Calculated properties

With GGA-PBEsol, we obtain for Li2AgPSe4 in I-42m a compression modulus of 36 GPa.
With HSE06, we obtain for CsCl-type InLa a DOS within ~0.4 eV of E_F of 0.424 states/eV per atom.
Calculations on ordered HgSe0.5Te0.5 in No. 156 (+2.25% [1-100] uniaxial strain, lateral dimensions fixed) with rev-vdW-DF2 yield a ΔE vs. the undeformed cell of 2.589 meV/atom and a σ (uniaxial, tension positive) of 1.138 GPa.
With r²SCAN, we obtain for EuB2 in No. 139 (remark: not the ground state) an average volume per atom of 17 Å3/atom.